Relaxed structures from a DFT study of Zr on Sc's site in Sc2O3 (Ia-3)

They can include metastable forms and reference structures, such as a clean host or a free molecule. Learned potentials proposed many of the starting structures, and made any amorphous part.

A periodic cell (O96Sc63Zr, charge -1), relaxed in HSE06:
160
Lattice="9.8337 0 -9.8337 -9.8337 -9.8337 0 -9.8337 0 -9.8337" pbc="T T T"
Sc -9.744 -9.746 -19.565
O -1.383 -1.283 -18.706
O -3.981 -3.53 -18.374
O -6.256 -5.881 -18.259
Sc -11.951 -9.831 -17.206
Sc -2.812 -4.91 -17.213
Sc -9.673 -7.504 -16.942
Sc -4.919 -2.455 -16.856
O -5.86 -8.43 -16.073
O -6.213 -3.971 -16.138
O -3.634 -0.945 -16.142
O -8.524 -8.99 -15.992
O -3.968 -6.3 -16.045
O -0.955 -1.401 -16.027
O -11.202 -8.554 -15.697
O -8.429 -6.225 -15.699
O -3.535 -3.627 -15.691
Sc -2.46 -7.023 -14.754
Sc -4.923 -4.923 -14.754
Sc -2.461 -2.11 -14.752
Sc -7.374 -7.746 -14.741
Sc -7.379 -2.813 -14.742
Sc -0.016 -0.004 -14.72
O -13.354 -8.545 -13.825
O -3.525 -8.538 -13.811
O -6.3 -6.21 -13.806
O -1.388 -3.631 -13.818
O 1.384 -1.308 -13.778
O -10.768 -6.308 -13.453
O -0.948 -6.304 -13.469
O -5.855 -3.533 -13.464
O -3.983 -1.388 -13.467
O -6.207 -8.896 -13.365
O -8.894 -8.447 -13.418
O -3.628 -5.854 -13.37
O -8.539 -3.974 -13.358
O 1.288 -4 -13.342
O -1.302 -0.964 -13.342
Sc -4.915 -7.383 -12.651
Sc 0.003 -2.461 -12.645
Sc -12.639 -9.83 -12.305
Sc -2.8 -9.828 -12.289
Sc -11.939 -4.916 -12.296
Sc -7.023 -4.921 -12.293
Sc -2.12 -4.909 -12.301
Sc 2.104 -0.003 -12.288
Sc -0.027 -7.376 -11.971
Sc -9.828 -7.374 -11.93
Sc -4.916 -2.464 -11.95
Sc 4.92 -2.459 -11.94
O -11.115 -8.894 -11.222
O -1.28 -8.865 -11.225
O -8.539 -5.857 -11.218
O 1.28 -5.879 -11.176
O -3.633 -3.981 -11.224
O -6.189 -0.952 -11.237
O 3.628 -0.943 -11.223
O -13.775 -8.453 -11.14
O -3.982 -8.45 -11.13
O -5.856 -6.31 -11.125
O -10.774 -3.526 -11.12
O -0.969 -3.5 -11.138
O -8.868 -1.379 -11.122
O 0.94 -1.389 -11.116
O -8.44 -8.542 -10.76
O -11.222 -6.206 -10.771
O -1.404 -6.185 -10.793
O -6.305 -3.632 -10.782
O 3.526 -3.629 -10.764
O -3.504 -1.304 -10.802
O 6.307 -1.289 -10.772
Sc -0.035 -4.855 -9.856
Sc -9.829 -9.829 -9.832
Sc -4.916 -9.83 -9.834
Sc -12.28 -7.731 -9.841
Sc -2.466 -7.72 -9.84
Sc -7.373 -7.02 -9.831
Sc -9.832 -4.916 -9.83
Sc -4.917 -4.914 -9.828
Sc -12.283 -2.795 -9.826
Sc -2.475 -2.805 -9.828
Sc -7.372 -2.117 -9.833
Sc 2.46 -2.095 -9.83
Sc -4.866 -0.035 -9.842
Zr 2.305 -7.117 -9.643
O -15.968 -8.516 -9.012
O -6.31 -8.54 -8.894
O -13.366 -6.207 -8.894
O -3.535 -6.202 -8.894
O -8.442 -3.65 -8.895
O 1.381 -3.581 -8.894
O -1.389 -1.282 -8.893
O -5.862 -1.363 -8.556
O -10.759 -8.44 -8.542
O -1.026 -8.428 -8.545
O -8.894 -6.309 -8.539
O 0.834 -6.141 -8.526
O -1.307 -3.943 -8.451
O -3.992 -3.518 -8.546
O 3.976 -1.385 -8.54
O -13.414 -8.897 -8.444
O -3.652 -8.896 -8.444
O -6.212 -5.857 -8.446
O -11.13 -3.981 -8.448
O -8.543 -1.023 -8.431
O 1.292 -0.925 -8.441
Sc -14.708 -7.386 -7.731
Sc -4.917 -7.372 -7.731
Sc -9.839 -2.461 -7.719
Sc -0.006 -2.442 -7.731
Sc -16.955 -9.661 -7.509
Sc -11.926 -9.832 -7.37
Sc -7.019 -9.829 -7.374
Sc -7.729 -4.916 -7.372
Sc -2.806 -4.915 -7.362
Sc 2.077 -4.875 -7.343
Sc -9.829 -7.373 -7.02
Sc -4.95 -2.426 -7.021
O -8.54 -8.894 -6.309
O -11.124 -5.855 -6.31
O -1.306 -5.821 -6.289
O -6.214 -3.983 -6.302
O -3.619 -0.934 -6.308
O -5.858 -8.444 -6.212
O -3.981 -6.305 -6.213
O -8.894 -3.535 -6.2
O 0.935 -3.52 -6.202
O -0.939 -1.387 -6.205
O -11.218 -8.538 -5.857
O -8.444 -6.212 -5.855
O -3.54 -3.616 -5.854
O 3.525 -1.292 -5.856
O -6.286 -1.312 -5.818
Sc -4.912 -9.828 -4.919
Sc -7.372 -7.73 -4.917
Sc -2.426 -7.023 -4.949
Sc -9.827 -4.913 -4.918
Sc -4.913 -4.917 -4.916
Sc -0.017 -4.944 -4.932
Sc -7.363 -2.802 -4.915
Sc -2.464 -2.107 -4.913
Sc -4.941 -0.015 -4.945
Sc 0 0 -4.918
O -6.305 -6.215 -3.971
O -1.388 -3.624 -3.968
O 1.386 -1.296 -3.986
O -8.898 -8.446 -3.65
O -5.857 -3.543 -3.61
O -3.972 -1.388 -3.622
O -6.203 -8.897 -3.538
O -3.616 -5.858 -3.535
O -1.287 -0.938 -3.527
Sc -4.908 -7.374 -2.805
Sc 0.004 -2.454 -2.796
Sc 2.117 -0.023 -2.479
Sc -7.017 -4.941 -2.438
O -3.626 -3.977 -1.382
O -5.837 -6.311 -1.288
O -8.418 -8.536 -1.036
Sc -4.926 -4.931 -0.018

A periodic cell (O96Sc63Zr, charge +1), relaxed in HSE06:
160
Lattice="9.8337 0 -9.8337 -9.8337 -9.8337 0 -9.8337 0 -9.8337" pbc="T T T"
O -1.389 -1.294 -18.724
O -3.976 -3.538 -18.374
O -6.202 -5.859 -18.278
Sc -11.941 -9.832 -17.21
Sc -2.808 -4.897 -17.191
Sc -9.836 -7.375 -16.857
Sc -4.92 -2.456 -16.856
O -8.543 -8.893 -16.136
O -3.975 -6.299 -16.054
O -6.208 -3.976 -16.138
O -3.626 -0.941 -16.137
O -5.86 -8.444 -16.043
O -0.94 -1.388 -16.04
O -11.223 -8.542 -15.687
O -8.446 -6.209 -15.69
O -3.525 -3.624 -15.691
Sc -7.375 -7.725 -14.751
Sc -7.375 -2.812 -14.751
Sc -2.456 -2.107 -14.756
Sc 0.001 -0.001 -14.756
Sc -2.459 -7.023 -14.75
Sc -4.92 -4.917 -14.748
Sc -0.001 -4.914 -14.746
Sc 4.916 -0.001 -14.746
O -13.366 -8.543 -13.796
O -3.528 -8.542 -13.815
O -6.304 -6.208 -13.811
O -1.386 -3.623 -13.811
O 1.387 -1.292 -13.808
O -8.89 -8.444 -13.458
O -0.942 -6.306 -13.461
O -5.856 -3.529 -13.459
O -3.975 -1.391 -13.459
O -6.208 -8.893 -13.365
O -10.775 -6.299 -13.447
O -3.625 -5.858 -13.367
O -8.542 -3.976 -13.363
O 1.292 -3.978 -13.362
O -1.293 -0.938 -13.358
Sc -4.915 -7.375 -12.645
Sc 0.001 -2.465 -12.647
Sc -2.809 -9.832 -12.291
Sc -11.943 -4.897 -12.31
Sc -7.021 -4.916 -12.294
Sc -2.106 -4.918 -12.292
Sc -2.817 -0.028 -12.322
Sc 2.114 -0.005 -12.298
Sc -9.802 -7.369 -11.959
Sc -0.002 -7.375 -11.939
Sc -4.919 -2.467 -11.939
Sc 4.918 -2.455 -11.944
O -11.132 -8.882 -11.22
O -1.291 -8.893 -11.221
O -8.549 -5.859 -11.224
O 1.295 -5.859 -11.221
O -3.625 -3.973 -11.221
O -6.209 -0.937 -11.218
O 3.625 -0.945 -11.223
O -13.784 -8.43 -11.103
O -3.976 -8.446 -11.127
O -5.861 -6.304 -11.126
O -10.774 -3.538 -11.127
O -0.941 -3.527 -11.126
O -8.893 -1.39 -11.126
O 0.941 -1.39 -11.124
O -8.448 -8.546 -10.777
O -11.234 -6.219 -10.756
O -1.387 -6.207 -10.775
O -6.307 -3.623 -10.776
O 3.529 -3.628 -10.774
O -3.532 -1.282 -10.774
O 6.306 -1.294 -10.777
Zr -12.292 -7.739 -9.834
Sc -2.458 -7.728 -9.834
Sc -7.37 -7.024 -9.831
Sc 2.453 -7.024 -9.837
Sc -9.816 -4.896 -9.826
Sc -4.917 -4.918 -9.832
Sc 0 -4.918 -9.835
Sc 4.899 -4.896 -9.842
Sc -12.292 -2.811 -9.834
Sc -2.458 -2.812 -9.834
Sc -7.384 -2.109 -9.837
Sc 2.467 -2.109 -9.831
Sc -4.95 -0.031 -9.827
Sc 0.034 -0.031 -9.84
Sc 4.921 0.001 -9.835
Sc 9.83 0.001 -9.832
O -16.136 -8.546 -8.891
O -6.305 -8.543 -8.894
O -13.35 -6.219 -8.912
O -3.53 -6.208 -8.893
O -8.446 -3.628 -8.893
O 1.39 -3.623 -8.892
O -1.384 -1.282 -8.894
O -10.8 -8.43 -8.565
O -0.941 -8.446 -8.54
O -8.901 -6.308 -8.542
O 0.945 -6.304 -8.542
O -3.976 -3.527 -8.542
O -5.858 -1.39 -8.543
O 3.977 -1.39 -8.542
O -13.452 -8.882 -8.448
O -3.625 -8.893 -8.447
O -6.212 -5.859 -8.447
O -11.125 -3.979 -8.446
O -1.291 -3.973 -8.446
O -8.542 -0.945 -8.445
O 1.292 -0.937 -8.449
Sc -14.783 -7.369 -7.709
Sc -4.914 -7.375 -7.729
Sc -9.835 -2.455 -7.723
Sc 0.002 -2.467 -7.729
Sc -7.017 -9.831 -7.375
Sc -7.726 -4.918 -7.372
Sc -2.811 -4.918 -7.376
Sc 2.104 -4.916 -7.373
Sc -7.031 -0.005 -7.369
Sc -2.1 -0.028 -7.346
Sc -9.82 -7.362 -7.005
Sc -4.918 -2.465 -7.02
O -8.543 -8.892 -6.309
O -11.125 -5.857 -6.305
O -1.292 -5.858 -6.301
O -6.209 -3.978 -6.305
O -3.624 -0.938 -6.31
O -5.857 -8.448 -6.207
O -3.975 -6.306 -6.207
O -8.892 -3.531 -6.209
O 0.94 -3.529 -6.209
O -0.942 -1.391 -6.208
O -11.218 -8.543 -5.871
O -8.447 -6.212 -5.857
O -3.531 -3.623 -5.857
O -6.304 -1.292 -5.859
O 3.529 -1.292 -5.857
Sc -7.375 -7.733 -4.917
Sc -2.457 -7.023 -4.918
Sc -4.916 -4.914 -4.921
Sc 0.003 -4.917 -4.919
Sc -7.375 -2.811 -4.917
Sc -2.46 -2.107 -4.912
Sc 0.003 -0.001 -4.912
Sc 4.914 -0.001 -4.922
O -6.303 -6.211 -3.977
O -1.391 -3.624 -3.976
O 1.388 -1.292 -3.977
O -8.893 -8.448 -3.627
O -5.858 -3.531 -3.625
O -3.976 -1.388 -3.628
O -6.208 -8.892 -3.525
O -3.626 -5.857 -3.529
O -1.291 -0.941 -3.531
Sc -4.93 -7.362 -2.829
Sc 0.003 -2.456 -2.812
Sc -7.733 -9.831 -2.459
Sc -7.024 -4.918 -2.463
O -3.626 -3.979 -1.388
O -5.85 -6.308 -1.292
O -8.445 -8.543 -0.94

A periodic cell (O96Sc63Zr, charge +1), relaxed in HSE06:
160
Lattice="9.8337 0 -9.8337 -9.8337 -9.8337 0 -9.8337 0 -9.8337" pbc="T T T"
Sc -4.884 -4.886 -19.661
Sc -0.018 -0.021 -19.661
O -1.388 -1.29 -18.727
O -3.976 -3.528 -18.377
O -6.215 -5.869 -18.282
Sc -2.803 -4.912 -17.204
Sc -2.108 0 -17.206
Sc -4.917 -2.452 -16.855
Sc -9.848 -7.389 -16.839
O -8.543 -8.894 -16.14
O -5.859 -8.452 -16.055
O -6.21 -3.98 -16.144
O -3.625 -0.94 -16.14
O -3.974 -6.307 -16.043
O -0.942 -1.386 -16.043
O -11.22 -8.539 -15.691
O -8.449 -6.208 -15.706
O -3.53 -3.625 -15.694
Sc -7.374 -7.728 -14.75
Sc -2.458 -7.026 -14.751
Sc -2.458 -2.106 -14.751
Sc -4.916 -4.917 -14.746
Sc -7.373 -2.81 -14.746
Sc 0.001 -0.004 -14.747
O -13.364 -8.539 -13.812
O -3.529 -8.542 -13.812
O -6.306 -6.209 -13.815
O -1.387 -3.625 -13.809
O 1.386 -1.294 -13.811
O -8.892 -8.445 -13.461
O -10.774 -6.304 -13.461
O -0.943 -6.307 -13.459
O -5.857 -3.529 -13.462
O -3.975 -1.387 -13.46
O -6.209 -8.893 -13.368
O -3.626 -5.858 -13.366
O -8.542 -3.976 -13.365
O 1.293 -3.98 -13.358
O -1.292 -0.94 -13.363
Sc -4.918 -7.377 -12.645
Sc 0 -2.452 -12.648
Sc -11.934 -4.919 -12.293
Sc -7.024 -4.92 -12.292
Sc -2.114 -4.912 -12.299
Sc -2.809 0 -12.297
Sc 2.106 0.001 -12.292
Sc 7.021 -0.002 -12.295
Sc -0.032 -7.382 -11.96
Sc -9.832 -7.376 -11.939
Sc -4.919 -2.463 -11.945
Sc 4.918 -2.45 -11.939
O -11.129 -8.893 -11.222
O -1.285 -8.892 -11.224
O -8.542 -5.858 -11.222
O 1.298 -5.869 -11.22
O -3.625 -3.972 -11.224
O -6.208 -0.938 -11.222
O 3.625 -0.945 -11.222
O -13.818 -8.442 -11.127
O -3.973 -8.447 -11.127
O -5.858 -6.305 -11.128
O -10.774 -3.527 -11.126
O -0.941 -3.528 -11.125
O -8.894 -1.379 -11.128
O 0.941 -1.39 -11.126
O -8.447 -8.544 -10.776
O -11.222 -6.208 -10.774
O -1.385 -6.205 -10.778
O -6.306 -3.623 -10.777
O 3.532 -3.635 -10.774
O -3.529 -1.29 -10.775
O 6.307 -1.294 -10.776
Sc -12.287 -7.727 -9.837
Sc -2.464 -7.727 -9.832
Sc -7.375 -7.024 -9.834
Zr 2.458 -7.013 -9.834
Sc -9.83 -4.918 -9.833
Sc -4.921 -4.918 -9.836
Sc -0.033 -4.886 -9.841
Sc -12.284 -2.808 -9.837
Sc -2.467 -2.808 -9.831
Sc -7.375 -2.106 -9.834
Sc 2.458 -2.105 -9.834
Sc -4.899 -0.021 -9.842
Sc 0 0 -9.836
Sc 4.917 0 -9.833
O -16.151 -8.532 -8.912
O -6.303 -8.544 -8.893
O -13.365 -6.205 -8.891
O -3.529 -6.209 -8.895
O -8.445 -3.623 -8.891
O 1.385 -3.635 -8.895
O -1.39 -1.294 -8.892
O 0.967 -6.321 -8.565
O -10.778 -8.447 -8.542
O -0.932 -8.442 -8.542
O -8.893 -6.305 -8.541
O -1.292 -3.981 -8.45
O -3.976 -3.527 -8.543
O -5.857 -1.379 -8.541
O 3.976 -1.39 -8.542
O -13.465 -8.892 -8.445
O -3.621 -8.893 -8.447
O -6.208 -5.858 -8.447
O -11.125 -3.972 -8.445
O -8.543 -0.938 -8.447
O 1.292 -0.945 -8.447
Sc -14.718 -7.382 -7.709
Sc -4.919 -7.376 -7.73
Sc -9.832 -2.463 -7.724
Sc -0.002 -2.45 -7.729
Sc -7.726 -4.92 -7.377
Sc -2.817 -4.919 -7.376
Sc -7.026 -0.02 -7.358
Sc -2.104 -0.002 -7.374
Sc 2.811 0.001 -7.376
Sc 2.1 -4.89 -7.347
Sc -9.832 -7.377 -7.023
Sc -4.914 -2.461 -7.022
O -8.542 -8.893 -6.301
O -11.125 -5.858 -6.303
O -1.291 -5.859 -6.309
O -6.208 -3.976 -6.304
O -3.625 -0.942 -6.305
O -5.859 -8.445 -6.208
O -3.977 -6.304 -6.208
O -8.894 -3.529 -6.206
O 0.942 -3.526 -6.209
O -0.94 -1.388 -6.21
O -11.221 -8.542 -5.857
O -8.445 -6.209 -5.854
O -3.529 -3.626 -5.858
O -6.309 -1.293 -5.858
O 3.531 -1.294 -5.858
Sc -7.376 -7.728 -4.919
Sc -2.459 -7.017 -4.918
Sc -9.835 -4.917 -4.923
Sc -4.914 -4.916 -4.923
Sc -0.003 -4.916 -4.913
Sc -7.377 -2.81 -4.923
Sc -2.458 -2.106 -4.918
Sc -4.914 -0.001 -4.915
Sc -0.003 -0.001 -4.92
Sc 4.916 -0.004 -4.922
O -6.301 -6.208 -3.963
O -1.388 -3.626 -3.977
O 1.392 -1.293 -3.977
O -8.892 -8.452 -3.614
O -5.858 -3.526 -3.626
O -3.977 -1.388 -3.625
O -6.208 -8.894 -3.529
O -3.626 -5.859 -3.526
O -1.292 -0.942 -3.53
Sc -4.903 -7.389 -2.83
Sc -0.003 -2.461 -2.813
Sc -7.017 -4.89 -2.488
Sc 2.109 -0.02 -2.477
O -3.625 -3.981 -1.385
O -5.884 -6.321 -1.27
O -8.433 -8.532 -0.923

A periodic cell (O96Sc63Zr, net moment 1 μB), relaxed in HSE06:
160
Lattice="9.8337 0 -9.8337 -9.8337 -9.8337 0 -9.8337 0 -9.8337" pbc="T T T"
Sc -9.815 -9.819 -19.63
O -1.386 -1.288 -18.723
O -3.983 -3.534 -18.377
O -6.243 -5.88 -18.259
Sc -11.944 -9.831 -17.206
Sc -2.808 -4.911 -17.209
Sc -9.759 -7.441 -16.886
Sc -4.918 -2.453 -16.856
O -5.861 -8.435 -16.067
O -6.213 -3.972 -16.141
O -3.628 -0.941 -16.143
O -8.538 -8.949 -16.049
O -3.969 -6.304 -16.046
O -0.948 -1.394 -16.038
O -11.211 -8.546 -15.698
O -8.434 -6.217 -15.704
O -3.533 -3.626 -15.693
Sc -2.459 -7.023 -14.754
Sc -4.92 -4.921 -14.753
Sc -2.459 -2.108 -14.753
Sc -7.375 -7.739 -14.743
Sc -7.376 -2.81 -14.743
Sc -0.006 -0.004 -14.732
O -13.36 -8.541 -13.818
O -3.53 -8.541 -13.815
O -6.303 -6.21 -13.81
O -1.387 -3.628 -13.816
O 1.387 -1.3 -13.793
O -10.772 -6.306 -13.457
O -0.945 -6.305 -13.465
O -5.856 -3.532 -13.464
O -3.978 -1.388 -13.466
O -6.208 -8.896 -13.368
O -8.893 -8.446 -13.435
O -3.627 -5.856 -13.37
O -8.541 -3.977 -13.363
O -1.297 -0.954 -13.354
O 1.291 -3.99 -13.349
Sc -4.916 -7.379 -12.649
Sc 0.002 -2.456 -12.647
Sc -12.638 -9.832 -12.303
Sc -11.938 -4.92 -12.294
Sc -7.023 -4.92 -12.292
Sc -2.118 -4.909 -12.302
Sc 2.106 0 -12.288
Sc 7.022 0 -12.296
Sc -0.031 -7.378 -11.965
Sc -9.828 -7.374 -11.933
Sc -4.916 -2.464 -11.95
Sc 4.916 -2.457 -11.939
O -11.118 -8.892 -11.222
O -1.286 -8.883 -11.227
O -8.54 -5.855 -11.218
O 1.286 -5.878 -11.194
O -3.63 -3.979 -11.224
O -6.198 -0.947 -11.233
O 3.628 -0.943 -11.222
O -13.788 -8.449 -11.134
O -3.976 -8.448 -11.129
O -5.856 -6.307 -11.126
O -10.777 -3.527 -11.125
O -0.96 -3.509 -11.135
O -8.885 -1.383 -11.127
O 0.942 -1.388 -11.121
O -8.44 -8.541 -10.766
O -11.22 -6.206 -10.772
O -1.398 -6.194 -10.788
O -6.305 -3.628 -10.78
O 3.527 -3.635 -10.769
O -3.51 -1.3 -10.796
O 6.306 -1.294 -10.777
Sc -9.829 -9.829 -9.834
Sc -4.915 -9.831 -9.834
Sc -12.278 -7.73 -9.839
Sc -2.463 -7.723 -9.836
Sc -7.372 -7.02 -9.831
Sc -9.83 -4.915 -9.831
Sc -4.917 -4.915 -9.832
Sc -0.037 -4.862 -9.85
Sc -12.289 -2.808 -9.833
Sc -2.471 -2.805 -9.831
Sc -7.371 -2.11 -9.836
Sc 2.46 -2.097 -9.831
Sc -4.874 -0.029 -9.845
Zr 2.366 -7.067 -9.721
O -16.019 -8.537 -8.976
O -6.303 -8.54 -8.893
O -13.367 -6.207 -8.895
O -3.529 -6.205 -8.893
O -8.443 -3.632 -8.892
O 1.382 -3.597 -8.895
O -1.388 -1.285 -8.893
O -0.969 -8.44 -8.55
O -5.86 -1.375 -8.552
O -10.762 -8.442 -8.541
O -8.891 -6.303 -8.539
O 0.873 -6.193 -8.547
O -3.984 -3.523 -8.544
O 3.978 -1.385 -8.541
O -13.427 -8.897 -8.445
O -3.632 -8.892 -8.447
O -6.208 -5.856 -8.445
O -11.128 -3.975 -8.447
O -1.301 -3.956 -8.45
O -8.546 -0.971 -8.447
O 1.294 -0.929 -8.443
Sc -14.707 -7.388 -7.726
Sc -4.915 -7.372 -7.729
Sc -9.833 -2.46 -7.723
Sc -0.004 -2.441 -7.731
Sc -16.895 -9.753 -7.437
Sc -11.928 -9.832 -7.371
Sc -7.019 -9.828 -7.374
Sc -7.726 -4.916 -7.374
Sc -2.807 -4.918 -7.368
Sc 2.083 -4.874 -7.345
Sc -9.828 -7.373 -7.021
Sc -4.933 -2.443 -7.024
O -8.539 -8.892 -6.302
O -11.123 -5.855 -6.307
O -1.287 -5.854 -6.308
O -6.21 -3.976 -6.301
O -3.623 -0.938 -6.308
O -5.857 -8.442 -6.209
O -3.976 -6.303 -6.209
O -8.892 -3.529 -6.203
O 0.936 -3.521 -6.204
O -0.939 -1.386 -6.206
O -11.217 -8.539 -5.856
O -8.441 -6.208 -5.854
O -3.534 -3.622 -5.856
O -6.31 -1.287 -5.86
O 3.528 -1.291 -5.856
Sc -4.913 -9.831 -4.92
Sc -7.372 -7.728 -4.916
Sc -2.443 -7.022 -4.934
Sc -9.83 -4.913 -4.92
Sc -4.913 -4.916 -4.916
Sc -0.011 -4.932 -4.924
Sc -7.37 -2.801 -4.921
Sc -2.463 -2.106 -4.917
Sc -4.93 -0.007 -4.934
Sc -0.001 0.001 -4.918
O -6.303 -6.211 -3.96
O -1.389 -3.628 -3.976
O 1.388 -1.294 -3.98
O -8.894 -8.448 -3.629
O -5.86 -3.534 -3.618
O -3.98 -1.388 -3.627
O -6.205 -8.895 -3.532
O -3.624 -5.86 -3.527
O -1.292 -0.942 -3.529
Sc -4.91 -7.382 -2.806
Sc -0.001 -2.46 -2.808
Sc -7.021 -4.921 -2.457
Sc 2.113 -0.02 -2.477
O -3.63 -3.985 -1.383
O -5.879 -6.336 -1.258
O -8.435 -8.543 -0.976
Sc -4.912 -4.917 -0.006
